Simulation summary

When RhO(chd) adsorbed on Rh(100) (chd: 1,3-cyclohexadiene) is calculated with rev-vdW-DF2, the nearest-neighbour distance from adsorbate Rh to surface Rh is 2.58 Å, the nearest surface Rh distance from adsorbate C is 2.12 Å, the nearest surface Rh distance from adsorbate O is 1.98 Å, the maximum Rh–C bond distance in the adsorbate is 2.17 Å, the longest C–C bond in the adsorbed species is 1.53 Å and the Rh-O bond length of the adsorbed species is 1.96 Å.